Calculated properties

At the r2SCAN meta-GGA level, Zr8N5 (R-3m) shows a density of 6.83 g/cm³, an energy above competing phases of 31 meV/atom, a cohesive energy of 6.86 eV/atom and a states at Fermi level of 0.53 per eV per atom.